Computed values

We ran PET-OMat-S+D3(BJ) (machine-learned potential) on CsRbTe2 (space group Pmc21) (-2% biaxial strain in the (001) plane) and found that its lowest optical phonon frequency at Γ (imaginary shown as negative) is 30.46 cm⁻¹.

We ran DFT (r2SCAN) on Na2CaGeCl6 (space group R3) (P = 1 GPa) and found that its lowest optical phonon frequency at Γ (imaginary shown as negative) is 81.16 cm⁻¹, its ⟨ε∞⟩ is 3.157, its zero-frequency electronic refractive index (directional average) is 1.777 and its optical birefringence (extraordinary minus ordinary) is 0.004.